Compound, Symmetry, Method, Result
CsLiAgCl3, Cmcm, r2SCAN+rVV10, a-axis electron effective mass 0.41 m_0; electron m* (∥ c) 0.45 m_0; electron effective mass m_e* along the b direction 0.47 m_0
C4H20B6N2O14, P-1, r2SCAN+rVV10, electron effective mass at 4° from [110] 0.53 m_0; electron effective mass at 11° from [1−10] 0.69 m_0; m_e* at 10° from c 1.2 m_0
Zr2ON2, C2/m, r2SCAN, electron effective mass m_e* along the b direction 0.32 m_0; electron effective mass at 11° from [10−1] 0.65 m_0; electron effective mass at 15° from [101] 1.7 m_0
PaGeSe3, Pmc21, r2SCAN+rVV10, a-axis electron effective mass 1.1 m_0; electron m* (∥ c) 12 m_0; electron effective mass m_e* along the b direction 20 m_0
Er7FeI12, R-3, r2SCAN+rVV10, electron effective mass in the ab plane 5.8 m_0; electron m* (∥ c) 2.5 m_0
KTlF3, P-1, r2SCAN, electron effective mass m* along a direction tilted 8° from the reciprocal axis b* 0.74 m_0; electron m* (∥ c) 1.0 m_0; effective mass of electrons at an angle of 27° to the normal of the (100) plane 1.2 m_0
magnesium metasilicate post-perovskite, Cmcm, r2SCAN, a-axis electron effective mass 0.32 m_0; electron m* (∥ c) 0.44 m_0; electron effective mass m_e* along the b direction 0.48 m_0
α-PbO2-type magnesium fluoride, -, r2SCAN, electron m* (∥ c) 0.53 m_0; electron effective mass m_e* along the b direction 0.54 m_0; a-axis electron effective mass 0.55 m_0
Al2TeS4, I4/m, r2SCAN, electron effective mass in the ab plane 0.80 m_0; electron m* (∥ c) 1.9 m_0
C4H12Cl4S2Sn, P21/c, r2SCAN+rVV10, electron effective mass m_e* along the b direction 1.1 m_0; effective mass of electrons at an angle of 7° to the normal of the (100) plane 1.2 m_0; m_e* at 7° from c 4.6 m_0
NaAl(SeO4)2, C2/m, r2SCAN, electron effective mass m_e* along the b direction 0.43 m_0; effective mass of electrons at an angle of 17° to the normal of the (100) plane 0.68 m_0; m_e* at 17° from c 0.76 m_0
calcium selenite, Pnma, r2SCAN, electron effective mass m_e* along the b direction 1.5 m_0; a-axis electron effective mass 2.3 m_0; electron m* (∥ c) 2.4 m_0
Rb6PbCl8, R-3, r2SCAN+rVV10, electron effective mass in the ab plane 2.3 m_0; electron m* (∥ c) 3.8 m_0
Tl3Sc2CrS6, C2/m, r2SCAN, conduction-band effective mass at 4° from the a axis 0.94 m_0; electron effective mass m_e* along the b direction 2.8 m_0; conduction-band effective mass at 4° from the normal to the (001) plane 3.6 m_0
Ca5Si2As6, Pbam, r2SCAN, electron m* (∥ c) 0.11 m_0; electron effective mass m_e* along the b direction 0.16 m_0; a-axis electron effective mass 0.60 m_0
RaErAgTe3, Cmcm, r2SCAN+rVV10, a-axis electron effective mass 0.29 m_0; electron effective mass m_e* along the b direction 0.79 m_0; electron m* (∥ c) 0.93 m_0
K2Cu2TiS4, P42/mcm, r2SCAN, electron effective mass in the ab plane 1.1 m_0; electron m* (∥ c) 1.7 m_0
CH3NdO7S, P41, r2SCAN+rVV10, electron effective mass in the ab plane 35 m_0; electron m* (∥ c) 2.5 m_0
Sr8As5I, I-4, r2SCAN+rVV10, electron effective mass in the ab plane 1.6 m_0; electron m* (∥ c) 0.99 m_0
CuSeO4·5H2O, P-1, r2SCAN+rVV10, effective electron mass along a direction 11° from [010] 17 m_0
YBiO2I2, P4mm, r2SCAN+rVV10, electron effective mass in the ab plane 0.22 m_0; electron m* (∥ c) 0.60 m_0
CuS2O5, C2/c, r2SCAN+rVV10, conduction-band effective mass at 6° from the normal to the (001) plane 7.1 m_0; conduction-band effective mass at 6° from the a axis 16 m_0; electron effective mass m_e* along the b direction 19 m_0
La2CuSnO6, P21/m, r2SCAN, electron effective mass m_e* along the b direction 1.6 m_0; a-axis electron effective mass 1.7 m_0
In3SeBr7, P3m1, r2SCAN+rVV10, electron effective mass in the ab plane 0.35 m_0; electron m* (∥ c) 0.57 m_0
AmCl3, P63/m, r2SCAN, electron m* (∥ c) 22 m_0
Hf(SO4)2·4H2O, Fddd, r2SCAN+rVV10, a-axis electron effective mass 3.6 m_0; electron effective mass m_e* along the b direction 5.0 m_0
NaTiIO6, P-31c, r2SCAN, electron effective mass in the ab plane 0.77 m_0; electron m* (∥ c) 9.9 m_0
Li4RuH6, R-3c, r2SCAN, electron effective mass in the ab plane 0.75 m_0; electron m* (∥ c) 0.77 m_0
Cs2MnCl5, I4mm, r2SCAN+U+rVV10, electron effective mass in the ab plane 2.5 m_0
Rb2MnBrCl5, I4mm, r2SCAN+U+rVV10, electron effective mass in the ab plane 1.1 m_0; electron m* (∥ c) 3.3 m_0
CsGaTe2, C2/c, r2SCAN+rVV10, conduction-band effective mass at 4° from the a axis 0.32 m_0; electron effective mass m_e* along the b direction 0.33 m_0; conduction-band effective mass at 4° from the normal to the (001) plane 2.6 m_0
Y2Cu2O2SeS, P4mm, r2SCAN, electron effective mass in the ab plane 0.32 m_0; electron m* (∥ c) 0.57 m_0